Simulation summary

HSE06 (partly with r2SCAN force constants) + T-matrix and Boltzmann transport run on zinc blende Ge0.5Si0.5 [F-43m], point defect Ca_Ge, ordered supercell, defect charge -2, Ca displaced from the lattice site after relaxation, defect density 1e20 cm^-3, excluding scattering by free carriers (remark: the same calculation in r2SCAN missed its lab check on dopants that give free carriers; from a small supercell, whose images affect the defect strongly; the real, disordered material conducts heat much less well) finished: mean phonon-defect scattering rate at 0.5 THz (force-constant perturbation only) = 0.082 ns⁻¹, mean phonon-defect scattering rate at 1 THz (force-constant perturbation only) = 1.6 ns⁻¹, mean phonon-defect scattering rate at 1.5 THz (force-constant perturbation only) = 70 ns⁻¹, mean phonon-defect scattering rate at 2 THz (force-constant perturbation only) = 67 ns⁻¹, mean phonon-defect scattering rate at 3 THz (force-constant perturbation only) = 160 ns⁻¹, mean phonon-defect scattering rate at 4 THz (force-constant perturbation only) = 130 ns⁻¹
HSE06 on r2SCAN geometries run on amorphous-phase Ga2O3, Ga atom (bonded to 4 O and 1 H; to 4 O without the defect; 1.85 Å from the defect) at interstitial H (charge -1; as H on metal; nearest metals Ga at 1.6 Å, Ga at 1.9 Å, Ga at 2.8 Å, Ga at 2.9 Å and Ga at 2.9 Å) (remark: such values missed their lab check; a learned potential made the glass; usually not the lowest form at this charge; the sign means little, as η is near 1) finished: ⁷¹Ga NMR quadrupolar coupling parameter C_Q = 10.5 MHz
HSE06 + one-dimensional multiphonon theory run on m-HfO2, (H_i + Zr_Hf) complex, total spin moment of 0 μB in the +1 charge state and 1 μB in the 0 charge state (remark: one charge is never the lowest (negative U); from an extrapolated curve; near or past the s-wave limit, so it only shows fast capture; such values missed their lab check badly, and real capture can be far faster) finished: electron capture cross-section σn at 300 K via direct multiphonon emission, defect charge q = +1 before capture = 6.8e-13 cm², electron capture cross-section σn at 150 K via direct multiphonon emission, defect charge q = +1 before capture = 1.5e-12 cm², electron capture cross-section σn at 450 K via direct multiphonon emission, defect charge q = +1 before capture = 4.2e-13 cm², electron capture coefficient Cn at 300 K by direct multiphonon capture, initial charge state +1 = 6.4e-06 cm³/s, local Arrhenius activation energy of the electron-capture cross-section σn at about 300 K, trap charge +1 before capture = -0.03 eV
CCSD(T)//ωB97X-D3(BJ) run on gaseous ZrBr3, name: zirconium tribromide (remark: not checked against measurements) finished: adiabatic IP = 7.70 eV, vertical EA = 1.44 eV
rev-vdW-DF2 on r2SCAN+rVV10 geometries run on vitreous Si3N4, one Ne atom (remark: not checked against measurements; a learned potential made the glass; in some cells the top is approximate, as no saddle converged) finished: median permeation barrier over 5 cells (highest point on the lowest-barrier path through the glass, relative to the free gas) = 4.39 eV, median diffusion barrier over 5 cells (highest point on the lowest-barrier path through the glass, relative to the lowest-energy site) = 3.96 eV
r2SCAN+rVV10 run on antimony-doped wurtzite GaN (25% of cation sites), fully relaxed, single Ga36Sb12N48 SQS (remark: this method missed its lab check) finished: ε∞,⊥ = 8.05, out-of-plane optical dielectric constant (parallel to c) = 8.50
HSE run on monoclinic HfO2(001)/amorphous SiO2 stack, O atom (bonded to 1 Si at 1.57 Å and 1 Hf at 1.95 Å with an angle of 165°; 2.6 Å from the defect's centre; 0.7 Å into the amorphous SiO2 from the interface) at an O vacancy (charge -2; 1.8 Å into the monoclinic HfO2 from the interface) in a stack (remark: one small model of the interface) finished: ground-state intrinsic atomic orbital charge q_IAO of O = -0.83 e
r²SCAN run on InGaZnO4 quenched into the amorphous state at 270 K ps⁻¹, O atom (bonded to 1 In and 2 Ga; 3.19 Å from the defect) at an O vacancy (charge 0; the missing O was bonded to 2 In and 1 Ga; nearest metals Ga at 1.6 Å, In at 1.7 Å, In at 2.5 Å, In at 3.5 Å and In at 3.5 Å) (remark: such values missed their lab check; a learned potential made the glass) finished: ¹⁷O C_Q = 6.13 MHz, ηQ = 0.36
rev-vdW-DF2 run on CH2NHC* on Si-terminated CoSi2(111) finished: d(C_ads–Si_surf), shortest = 1.84 Å, d(C_ads–Co_surf), shortest = 1.85 Å, maximum C-N bond length within the adsorbate = 1.47 Å, N-H bond length of the adsorbed species = 1.02 Å, C-H bond length of the adsorbed species = 1.10 Å
r2SCAN+SOC + Boltzmann transport with a constant mean free path run on Pt5ZnP [P4/mmm], r2SCAN structure (remark: the same calculation in r2SCAN missed its lab check) finished: ordinary low-field Hall coefficient RH for B ∥ a at 295 K (negative for electrons) = 5.97 ×10⁻¹⁰ m³/C, low-field ordinary RH (295 K, H ∥ c) = 2.14 ×10⁻¹⁰ m³/C, ordinary Hall coefficient R0 in the weak-field limit at 295 K, averaged over directions (negative for electron-like carriers) = 4.70 ×10⁻¹⁰ m³/C
LAK on r2SCAN geometries run on amorphous In-Ga-Zn-O (In:Ga:Zn = 4:2:3), Zn atom (neighbours O at 2.00, 2.02, 2.03 and 2.47 Å; H at 1.66 Å; nearest metal Zn at 3.00 Å; 1.66 Å from the defect) at interstitial H (charge -1; as H on metal; nearest metals Zn at 1.7 Å, In at 2.0 Å, Zn at 2.4 Å, Ga at 3.2 Å and In at 3.2 Å) (remark: such values missed their lab check; a learned potential made the glass; usually not the lowest form at this charge) finished: ⁶⁷Zn quadrupole coupling C_Q (eQV_zz/h) = 9.5 MHz, ηQ = 0.75
B2GP-PLYP-D3(BJ)//ωB97X-D3(BJ) run on gas-phase dissociation N2 → N + N, parent molecule: nitrogen (remark: not checked against measurements) finished: 0 K bond dissociation energy = 9.62 eV
optB88-vdW//rev-vdW-DF2 run on the reaction SiH3F* → SiH2F* + H* on Si-terminated PtSi(011) (axes b < a < c) (remark: the same calculation in rev-vdW-DF2 missed its lab check) finished: forward activation barrier from the adsorbed reactant = 0.47 eV, ETS − E(gas-phase reactant) = 0.16 eV
optB88-vdW//rev-vdW-DF2 run on the reaction CH2CHCC* → CHCHCC* + H* on Al/Ir-terminated IrAl(110) (remark: not checked against measurements) finished: ΔrE for separately adsorbed species = -0.33 eV
PBE0-D3(BJ)//ωB97X-D3(BJ) run on gaseous TaH4⁻, triplet, anion of: tantalum tetrahydride (remark: the singlet is spin-contaminated, so the true gap is probably about twice this) finished: singlet–triplet electronic energy gap (ES − ET) = 0.34 eV
r2SCAN+rVV10 run on one Bi atom on a free-standing 1H-WS2 sheet with a WS3 vacancy complex cut from the top side, three S neighbours of the missing W being absent (remark: this method missed its lab check) finished: binding energy at the most stable site, relative to the free atom (positive = bound) = 2.25 eV, penetration transition-state energy vs. free atom = -0.37 eV, E_f at the lowest-energy site (μ_Bi = bulk Bi) = 0.30 eV, energy of the penetration transition state referenced to bulk Bi = 2.18 eV, energy at the most stable site relative to an adatom on the pristine sheet = -1.97 eV, saddle-point energy for permeation through the sheet, relative to an adatom on the pristine sheet = -0.09 eV